Formula	Symmetry	System	Functional	Remark	Transverse orbital magnetoresistance ratio averaged over three axes for field times mean free path of 100 T nm [%]	Transverse orbital magnetoresistance ratio averaged over three axes for field times mean free path of 1000 T nm [%]	Longitudinal orbital magnetoresistance Δρ/ρ at Bℓ = 100 T nm, averaged over three axes [%]	Longitudinal orbital magnetoresistance Δρ/ρ at Bℓ = 1000 T nm, averaged over three axes [%]
Sc5Re2C7	Cmmm, orthorhombic	r²SCAN geometry, c < a < b setting	HSE06 + Boltzmann transport with a constant mean free path	not checked against measurements	1.7	52	0.85	20
CaHgPb	P6_3/mmc, hexagonal	r2SCAN-relaxed structure	r2SCAN + Boltzmann transport with a constant mean free path	not checked against measurements	2.7	56	0.67	10
La2Ni3	Cmce	r2SCAN structure, axes a < c < b	r2SCAN+SOC + Boltzmann transport with a constant mean free path	not checked against measurements	2.3	63	0.84	17
L12 LuPt3	-	r2SCAN-relaxed structure	LAK + Boltzmann transport with a constant mean free path	not checked against measurements	0.88	27	0.67	28
Li2Ta3N5	C2/m, monoclinic	r²SCAN geometry, b < c < a setting	HSE06 + Boltzmann transport with a constant mean free path	not checked against measurements	1.8	51	0.64	12
FeB-type YPt	Pnma	r2SCAN structure, axes b < c < a	HSE06 + Boltzmann transport with a constant mean free path	not checked against measurements	1.9	52	1.1	21
Sc3GaC	Pm-3m, cubic	r2SCAN-relaxed structure	PBEsol + Boltzmann transport with a constant mean free path	not checked against measurements; its Fermi surface is small, so slight doping could change this greatly	5.9	170	1.1	8.6
TiPdSi	Pnma	r2SCAN structure, axes b < a < c	PBEsol + Boltzmann transport with a constant mean free path	not checked against measurements	4.0	140	0.89	16
LaRuSi2	P2_1/m, monoclinic	r2SCAN-relaxed structure, b < a < c	r2SCAN+SOC + Boltzmann transport with a constant mean free path	not checked against measurements	1.1	33	0.52	13
LuOs2Si2	I4/mmm, tetragonal	r2SCAN-relaxed structure	PBEsol + Boltzmann transport with a constant mean free path	not checked against measurements	0.74	22	0.30	9.3
YNiC2	Amm2, orthorhombic	r2SCAN-relaxed structure, a < b < c	LAK + Boltzmann transport with a constant mean free path	not checked against measurements; the lattice has imaginary phonons at 295 K in one or more functionals	0.51	23	0.19	11
YPd5Al2	I4/mmm	r2SCAN structure	r2SCAN + Boltzmann transport with a constant mean free path	not checked against measurements	0.85	30	0.32	10